{"compound": "Y4SnC2Bi(11-20) surface", "space_group": "P-6m2", "system": "5.4 Å film", "method": "MACE-MPA-0 (machine-learned potential)", "surface formation energy [J/m^2]": 1.04}